Simulation summary

Within r2SCAN+rVV10, Co adatom on a free-standing 1T-TiS2 monolayer with a nearest-neighbour S divacancy across the layer, one vacancy in the top and one in the bottom face (where it lands) (remark: this method missed its lab check) is found to have a distance from the sheet's mid-plane of 1.47 Å. single Rh atom on freestanding monolayer h-BN with one B vacancy (at the transition state for passing through) was studied in r2SCAN+rVV10, where its distance from the sheet's mid-plane equals 0.09 Å, its Bader charge of Rh equals 0.81 e, its Hirshfeld moment of Rh equals 0.00 μB, its net spin moment equals 0 μB, its shortest Rh-N distance equals 1.82 Å and its deformation energy of the sheet equals 0.84 eV. one Pb atom on free-standing monolayer h-BN with a four-atom hole (one N and its three neighbours) (where it lands) was studied in r2SCAN+rVV10 (remark: this method missed its lab check), where its distance from the sheet's mid-plane equals 1.14 Å. Within r2SCAN+rVV10, one W atom on free-standing graphene with a divacancy rebuilt as three pentagons and three heptagons (at the transition state for passing through) is found to have a distance from the sheet's mid-plane of 0.02 Å, a Bader charge of W of 1.79 e, a Hirshfeld moment of W of 1.05 μB, a net spin moment of 2 μB, a shortest W-C distance of 1.94 Å and a deformation energy of the sheet of 9.25 eV. Within r2SCAN+rVV10, one Ti atom on a free-standing pristine MoTe2 monolayer with the trigonal prismatic 1H structure (at the transition state for passing through) is found to have a distance from the sheet's mid-plane of 2.25 Å, a Bader charge of Ti of 1.19 e, a Hirshfeld moment of Ti of 0.41 μB, a net spin moment of 0 μB, a shortest Ti-Te distance of 2.51 Å and a shortest Ti-Mo distance of 2.54 Å. one Pt atom on free-standing pristine monolayer 1H-MoS2, at 2% biaxial tension (where it lands) was studied in r2SCAN+rVV10 (remark: this method missed its lab check), where its distance from the sheet's mid-plane equals 2.67 Å. Within r2SCAN+rVV10, single Ni atom on free-standing ML 1H-MoS2 with a pair of nearest-neighbour vacant S columns (at the transition state for passing through) is found to have a distance from the sheet's mid-plane of 0.32 Å, a Bader charge of Ni of -0.26 e, a Hirshfeld moment of Ni of 0.24 μB, a net spin moment of 0 μB, a shortest Ni-Mo distance of 2.23 Å and a shortest Ni-S distance of 2.41 Å. single K atom on freestanding pristine monolayer GaS (where it lands) was studied in r2SCAN+rVV10 (remark: this method missed its lab check), where its distance from the sheet's mid-plane equals 4.64 Å. one Rh atom on free-standing monolayer 1T-ZrS2 with two S vacancies, one in each face and as close as they can be (where it lands) was studied in r2SCAN+rVV10 (remark: this method missed its lab check), where its distance from the sheet's mid-plane equals 1.50 Å. Within r2SCAN+rVV10, one W atom on a free-standing pristine MoTe2 monolayer with the trigonal prismatic 1H structure (where it lands) (remark: this method missed its lab check) is found to have a distance from the sheet's mid-plane of 3.40 Å. Within r2SCAN+rVV10, one K atom on free-standing monolayer 1H-WSe2 with two Se vacancies, one in each face and as close as they can be (where it lands) (remark: this method missed its lab check) is found to have a distance from the sheet's mid-plane of 3.35 Å. one Sr atom on free-standing monolayer 1H-WS2 with two S vacancies, one in each face and as close as they can be (at the transition state for passing through) was studied in r2SCAN+rVV10, where its distance from the sheet's mid-plane equals 0.00 Å, its Bader charge of Sr equals 1.03 e, its Hirshfeld moment of Sr equals 0.00 μB, its net spin moment equals 0 μB, its shortest Sr-W distance equals 2.47 Å and its shortest Sr-S distance equals 3.04 Å.